Computed values

compound, symmetry, method, shear modulus G [GPa], elastic modulus [GPa], observed
Sr8As5I, "I-4, No. 82", r2SCAN+rVV10, 25, 61, -
HgNa2SiTe4, "I-42m, No. 121", r2SCAN+rVV10, 10, 26, -
Mo3In17MnO36, "P1, No. 1", r²SCAN, 65, 172, -
TcSi, "P213, No. 198", r²SCAN, 107, 280, -
Zn3Sr2O5, "Immm, No. 71", r²SCAN, 58, 150, -
cobalt aluminate spinel, -, r²SCAN, 99, 256, "Young's modulus 285 GPa (ceramic, 298 K, extrapolated to zero porosity)"
WNbS4, "Pm, No. 6", r2SCAN+rVV10, 38, 93, -
GaMnGe, "P4/nmm, No. 129", r2SCAN+rVV10, 55, 132, -
Pt2MnSc, "I4/mmm, No. 139", r²SCAN, 42, 115, -
VBaKO4, "Pnma, No. 62", r2SCAN+rVV10, 20, 53, -
TaHf3O, "Pm-3m, No. 221", r²SCAN, 91, 232, -
Pd2Ta, "Immm, No. 71", r²SCAN, 78, 209, -